DFT results

amorphous indium zinc oxide with an atomic In:Zn ratio of 2:1, In atom (bonded to 6 O; to 5 O without the defect; 2.85 Å from the defect) at interstitial H (charge +1; as a hydroxyl; nearest metals In at 2.6 Å, In at 2.6 Å, In at 2.9 Å, In at 3.4 Å and In at 3.5 Å) by HSE06 on r2SCAN geometries (remark: such values missed their lab check, which had only other elements; a learned potential made the glass) -> ¹¹⁵In quadrupole coupling C_Q (eQV_zz/h) -279 MHz